Computed values

MgCdHgTe3 in Imm2 by r2SCAN meta-GGA => unit cell dimension a 4.637 Å, cell length b 4.637 Å, length of lattice vector c 19.44 Å, volumetric mass density 5.721 g/cc, average nearest-neighbour interatomic distance 2.818 Å, average nearest-neighbor distance around Cd (CN = 4) 2.841 Å
GaSbAl$_2$N$_2$As$_2$ in P3m1, trigonal, m/n superlattice, m = 2, n = 2 by DFT (PBEsol) => heat of formation -0.07 eV/atom
Zr2TaTiSi4 in Pm, 2 + 2 superlattice by vdW-DF-cx => heat of formation -0.81 eV/atom
AlAg in P4/mmm, tetragonal, m/n superlattice, m = 3, n = 3 by PBEsol+SOC => electronic DOS in a window of about ±0.4 eV centered on the Fermi energy 0.364 states/eV per atom
In2Al2AsPSb2 in Pmm2, 1 + 1 superlattice by PET-MAD-S 1.6 (machine-learned potential) => V/N 28.0 Å³ per atom
Y$_6$AlGaC$_2$ in Fm-3m, cubic, m/n superlattice, m = 1, n = 1 by r2SCAN meta-GGA => volumetric mass density 4.698 g/cc, average nearest-neighbour interatomic distance 2.638 Å, unit cell dimension a 9.743 Å, average nearest-neighbor distance around Ga (CN = 12) 3.445 Å, average nearest-neighbor distance around Al (CN = 12) 3.445 Å
WSSe, free-standing 2D crystal, bilayer, 180° twist, S above a hollow site by HSE06 hybrid DFT (remark: doubtful) => ionisation energy 4.76 eV
CeYCu4Si2Ge2 in P4mm, 1 + 1 superlattice by DFT (PBE) => magnetization M 0.04 μ_B/atom
MoSeTe, sheet, two layers, parallel, Se over Te by GLLB-SC => calculated minimum direct band gap 1.068 eV
Ti2MoWCN in Pmm2, (2+2) SL by DFT (PBE) => heat of formation -0.60 eV/atom
HfZrTi$_2$Ge$_4$ in P2/m, monoclinic, m/n superlattice, m = 2, n = 2 by DFT (PBEsol) => average nearest-neighbor distance around Zr (CN = 12) 2.918 Å, average nearest-neighbor distance around Hf (CN = 12) 2.911 Å
NiSO, sheet, two layers, turned 180°, O over S by rev-vdW-DF2 => electronic DOS in a window of about ±0.2 eV centered on the Fermi energy 0.911 states/eV per atom, spin polarization near E$_F$ -13.37 %, max. atomic spin moment m$_s$ 0.640 Bohr magnetons, binding energy per unit area between the two layers -0.016 J/m^2
L10 CuNi, m/n superlattice, m = 1, n = 1 by rSCAN => directionally averaged bare plasma frequency 5.860 eV, basal-plane Drude plasma energy ħω_p 6.133 eV, intraband plasma energy for polarisation parallel to the c axis 5.272 eV, direction-averaged resistivity scaling figure of merit (ρ$_{0λ}$) 6.779 10⁻¹⁶ Ω m², resistivity–mean free path product in the basal plane 5.948 10⁻¹⁶ Ω m², bulk resistivity × MFP, c direction 9.407 10⁻¹⁶ Ω m²
Cd$_3$HgSe$_2$Te$_2$ in P3m1, trigonal by DFT (PBEsol) => unit cell dimension a 4.454 Å, length of lattice vector c 14.59 Å, volumetric mass density 6.302 g/cc, average nearest-neighbour interatomic distance 2.690 Å, average nearest-neighbor distance around Se (CN = 4) 2.675 Å
ThCr2Si2-type BaNi$_2$As$_2$ by MACE-MPA-0 (machine-learned potential) => V/N 20.2 Å³ per atom
VFe$_2$Al in Fm-3m, cubic by DFT (PBEsol) => heat of formation -0.46 eV/atom
Sn$_2$Ge$_2$Se$_2$TeS in Pm, monoclinic, m/n superlattice, m = 2, n = 2 by r2SCAN+rVV10 => V/N 26.1 Å³ per atom
Pd$_3$CoSeSTe$_2$ in P3m1, trigonal, m/n superlattice, m = 1, n = 1 by r2SCAN meta-GGA => electronic DOS in a window of about ±0.4 eV centered on the Fermi energy 0.608 states/eV per atom
HfScN2 in P4/mmm, 1 + 1 superlattice by DFT (PBE) => incompressibility 235 GPa
TiSiGe$_2$ in P-4m2, tetragonal, m/n superlattice, m = 1, n = 1 by DFT (PBE) => volumetric mass density 3.872 g/cc, average nearest-neighbour interatomic distance 2.461 Å, unit cell dimension a 3.932 Å, length of lattice vector c 6.135 Å, average nearest-neighbor distance around Si (CN = 4) 2.428 Å, average nearest-neighbor distance around Ti (CN = 4) 2.563 Å
In2PAs in P-4m2 by r2SCAN meta-GGA => calculated electronic band gap 0.53 eV
Sr$_2$ZrTiO$_6$ in P4/mmm, tetragonal, m/n superlattice, m = 2, n = 2 by PBEsol+U => calculated electronic band gap 2.33 eV
LaYO$_3$ in P-3m1, trigonal, m/n superlattice, m = 2, n = 2 by DFT (PBE) => volumetric mass density 6.039 g/cc, average nearest-neighbour interatomic distance 2.365 Å, unit cell dimension a 3.815 Å, length of lattice vector c 12.03 Å, average nearest-neighbor distance around La (CN = 7) 2.510 Å, average nearest-neighbor distance around Y (CN = 7) 2.422 Å
Ti$_2$PdPtGeSi in Pmm2, orthorhombic, m/n superlattice, m = 1, n = 1 by DFT (PBE) => average nearest-neighbor distance around Pd (CN = 8) 2.564 Å
MgCdZn$_2$Te$_4$ in P3m1, trigonal, m/n superlattice, m = 2, n = 2 by PET-OMAD-S (machine-learned potential) => heat of formation -0.48 eV/atom
PbBi2Te4, sheet, two layers, parallel, Te over a deeper Te by HSE06 hybrid DFT => ionisation energy 5.30 eV
WSeTe, sheet, two layers, parallel, Te over Se by vdW-DF (remark: doubtful) => ionisation energy 5.59 eV
MoNiCuIr in Pmmm, orthorhombic by DFT (PBEsol) => volumetric mass density 13.27 g/cc, average nearest-neighbour interatomic distance 2.607 Å, unit cell dimension a 3.646 Å, cell length b 3.728 Å, length of lattice vector c 3.779 Å, average nearest-neighbor distance around Ir (CN = 12) 2.629 Å
Sc$_2$GaN$_3$ in I4/mmm, tetragonal by DFT (PBEsol) => unit cell dimension a 3.126 Å, length of lattice vector c 13.15 Å, volumetric mass density 5.210 g/cc, average nearest-neighbour interatomic distance 2.153 Å, average nearest-neighbor distance around Ga (CN = 6) 2.193 Å
SnBiSbTe$_4$, free-standing 2D crystal, bilayer, 0° twist, Te atop Sb by DFT (PBEsol) (remark: doubtful) => conduction band minimum below the vacuum level 4.37 eV
HfTe$_2$, free-standing 2D crystal, double layer, interlayer rotation 180°, Te at the Hf top site by PBE+D3(BJ) => electronic DOS in a window of about ±0.2 eV centered on the Fermi energy 0.286 states/eV per atom, binding energy per unit area between the two layers 0.449 J/m^2
MoSe$_2$, free-standing 2D crystal, two monolayers stacked with a 180° twist, selenium above selenium by DFT (PBE) => conduction band minimum below the vacuum level 3.89 eV